When the first transition state in the aqueous cleavage of the Sn-N bond of SnF3-NHSn(OH)3 (a cluster model of the oxidised surface of a nitride of Sn) by H2O2 (keeping its O-O bond) (3 further explicit waters, etchant at 1 mol/L, a path on which the metal first binds the new group; at this point: Sn-O forms) is calculated with ωB97M-V/SMD//B3LYP-D4, the WBI(Sn–N_leaving) is 0.59, the intrinsic atomic orbital (IAO) charge on the Sn center is 2.06 e, the intrinsic atomic orbital (IAO) charge of the departing nitrogen is -0.94 e and the Wiberg bond order (WBO) of the forming tin–oxygen bond is 0.08.